First-principles data

r2SCAN gives the (101) surface of V5Ge3 [I4/mcm] a surface energy of 1.8 J/m2. r2SCAN gives monoclinic Hf2OZr [Cc] a volume of 17 Å³/atom. r2SCAN+rVV10 predicts that orthorhombic Cd2HgSe2Te [Cmc21] has a net moment of 0.0 μB/atom. r2SCANh predicts that orthorhombic ScCrO3 (scandium chromite) [Pnma] has a calculated least direct gap of 3.82 eV, a density of 4.87 g/cm³ and an energy above competing phases of 22 meV/atom. r2SCAN+rVV10 predicts that CdAu2SnSe3S [Cm] has a density of 7.17 g/cm³, an energy above competing phases of 132 meV/atom and a cohesive energy of 3.20 eV/atom. r2SCAN+rVV10 predicts that hexagonal beryllium nitride has a density of 2.71 g/cm³, an energy above competing phases of 31 meV/atom and a cohesive energy of 5.48 eV/atom. In experiments on it, the density is 2.71 g/cm³ (β, hexagonal, theoretical (X-ray) density). HSE06+D3 gives RuW17Se36 [Amm2] (no spin) a density of 9.86 g/cm³. r2SCAN+rVV10 predicts that BiRuTe [P21/c] has a net moment of 0.0 μB/atom. r2SCAN predicts that the (11-20) surface of HgCd4S5 [R3m] has an ionization energy of 6.1 eV. PBE0 gives CdHfO3 [Pnma] a band gap by PBE0 of 4.77 eV. r2SCAN+rVV10 gives the (0 1 0) facet of triclinic CoGa11Se30 [P1] a surface energy of 0.2 J/m2. r2SCAN+rVV10 gives BiIn7Se20 [Cm] an energy of formation of -0.4 eV/atom. r2SCAN+rVV10 gives the (0 0 1) facet of monoclinic SbSe4Te [P2/m] a work function of 5.4 eV. r2SCAN gives monoclinic B16GePt15 [Cm] a bulk modulus of 184 GPa. r2SCAN gives Gd3Pt [Pnma] (remark: the magnetic order is undecided) a largest atomic moment of 7.28 μB, a magnetisation of 2.40 T, a size of the spin polarisation at Fermi level of 20 % and a lead of parallel spins over the best other order of 2 meV per magnetic atom. r2SCAN gives the (0 1 0) facet of monazite-type strontium chromate (NSP calculation) a surface energy of 0.4 J/m2. r2SCAN+rVV10 predicts that trigonal Al2Mg2Se5 [P-3m1] has a volume of 23 Å³/atom. PET-MAD, in a cluster expansion on structures that the potential relaxed and DFT didn't predicts that Cd3Te2S [Cc] (pair: S Te) has a disordering temperature by a learned potential's cluster expansion of 170 K, a temperature of full disorder by a learned potential's cluster expansion of 170 K, a share of antisites at 1000 K by a learned potential's cluster expansion of 66.7 % and an ordering energy by a learned potential's cluster expansion of 7 meV per atom. the study of adsorption in HSE06+D4 (starting from r2SCAN's structures) gives the (11-20) facet of hexagonal Ga3IrTi2 [P63/mmc] an adsorption energy of Cl by HSE06+D4 of -2.503 eV. r2SCAN gives the (1 0 0) facet of anticotunnite magnesium silicide a surface energy of 0.7 J/m2. r2SCAN gives cubic Bi3O6Sc [Ia-3] an energy of formation of -1.8 eV/atom. r2SCAN gives the (107) surface of La3Pd4Ge4 [Immm] a work function of 3.7 eV. a hydrogen-like model (on r2SCAN+rVV10's band mass) predicts that interstitial Cu in Ag2HgGeTe2S2 [C2] (remark: a hydrogen-like estimate) has a defect's donor level, below the conduction-band bottom of 0.01 eV and a defect's deepest level, from the nearer band edge of 0.01 eV. r2SCAN predicts that bromine at an interstitial site (Br_i) in body-centered tetragonal niobium dioxide [I41/a] (remark: with one O atom pushed out of its site, with the framework broken) has a binding energy of one added Br atom of -4.03 eV. r2SCAN+rVV10 predicts that rhombohedral B2MgO6Pb [R-3] has a volume of 10 Å³/atom. r2SCAN gives CdInCrS4 [Imma] a net moment of 0.0 μB/atom. r2SCAN gives monoclinic P2Pd3Y [C2/m] a density of 7.92 g/cm³, an energy above competing phases of 25 meV/atom, a cohesive energy of 4.82 eV/atom and a states at Fermi level of 0.34 per eV per atom. HSE06 predicts that monoclinic Gd2GeO5 [P21/c] has a calculated least direct gap of 5.63 eV. r2SCAN gives the (2 1 0) facet of tetragonal Mo9NiSi6 [I-42m] (NSP calculation) a work function of 4.4 eV. r2SCAN, against HSE06's band edges predicts that vanadium-site zirconium (Zr_V) in ilmenite-type CuO3V [R-3] has a defect's acceptor level, above the valence-band top of 0.13 eV and a defect's deepest level, from the nearer band edge of 0.13 eV. r2SCAN+rVV10 predicts that tetragonal AsCsFe [P4/nmm] has a largest atomic moment of 2.96 μB, a magnetisation of 0.00 T, a size of the spin polarisation at Fermi level of 0.00 % and a lead of parallel spins over the best other order of -246 meV per magnetic atom. r2SCAN+rVV10 predicts that monoclinic Ac2O6Os [P21/c] has a density of 8.77 g/cm³, an energy above competing phases of 21 meV/atom and a cohesive energy of 6.38 eV/atom.